Calculated properties

Task: estimate the HSE06 result for titanium phosphide (TiP) (space group P-6m2).
Answer: DOS within ~0.2 eV of E$_F$ 0.210 states/eV per atom, spin polarization ratio near the Fermi energy 15.43 % and highest spin moment of any atom 0.650 μ_B